## gaseous NbBr2⁻, quintet, anion of: niobium dibromide
PBE0-D3(BJ)//ωB97X-D3(BJ) results
remark: the singlet is spin-contaminated, so the true gap may differ much; a ground state's spin is unsure
relative electronic energy of the singlet (quintet = 0): 0.72 eV

## gaseous Nb(SH)2⁻, quintet, anion of: bis(sulfanyl)niobium
r2SCAN-D4//ωB97X-D3(BJ) results
remark: the singlet is spin-contaminated, so the true gap may differ much; a ground state's spin is unsure
relative electronic energy of the singlet (quintet = 0): 0.49 eV

## gaseous Ru(NMe2)⁺, quintet, cation of: (dimethylamido)ruthenium
B2GP-PLYP-D3(BJ)//ωB97X-D3(BJ) results
remark: the singlet is spin-contaminated, so the true gap may differ much; a ground state's spin is unsure
relative electronic energy of the singlet (quintet = 0): -0.01 eV

## gaseous RuH2F⁺, quintet, rearranged, cation of: fluorodihydridoruthenium
ωB97M-V//ωB97X-D3(BJ) results
remark: the singlet is spin-contaminated, so the true gap may differ much
relative electronic energy of the singlet (quintet = 0): 0.51 eV

## gaseous RuOBr⁻, quintet, anion of: bromooxoruthenium
B2GP-PLYP-D3(BJ)//ωB97X-D3(BJ) results
remark: the singlet is spin-contaminated, so the true gap may differ much
relative electronic energy of the singlet (quintet = 0): 0.47 eV

## gaseous RuHF, name: fluorohydridoruthenium
r2SCAN-D4//ωB97X-D3(BJ) results
remark: the singlet is spin-contaminated, so the true gap may differ much; a ground state's spin is unsure
relative electronic energy of the singlet (quintet = 0): 0.55 eV

## gaseous RuCp⁻, quintet, anion of: (cyclopentadienyl)ruthenium
PBE0-D3(BJ)//ωB97X-D3(BJ) results
remark: the singlet is spin-contaminated, so the true gap may differ much; a ground state's spin is unsure
relative electronic energy of the singlet (quintet = 0): 0.29 eV

## gaseous WCl(NH2), name: amidochlorotungsten
ωB97M-V//ωB97X-D3(BJ) results
remark: the singlet is spin-contaminated, so the true gap may differ much; a ground state's spin is unsure
relative electronic energy of the singlet (quintet = 0): 0.46 eV

## gaseous Mo(OH)2, name: dihydroxomolybdenum
B2GP-PLYP-D3(BJ)//ωB97X-D3(BJ) results
remark: the singlet is spin-contaminated, so the true gap may differ much
relative electronic energy of the singlet (quintet = 0): 0.67 eV

## gaseous IrClBr⁺, quintet, cation of: bromochloroiridium
ωB97M-V//ωB97X-D3(BJ) results
remark: the singlet is spin-contaminated, so the true gap may differ much; a ground state's spin is unsure
relative electronic energy of the singlet (quintet = 0): 0.34 eV

## gaseous NiOF⁺, quintet, cation of: fluorooxonickel
ωB97M-V//ωB97X-D3(BJ) results
remark: the singlet is spin-contaminated, so the true gap may differ much; a ground state's spin is unsure
relative electronic energy of the singlet (quintet = 0): 0.08 eV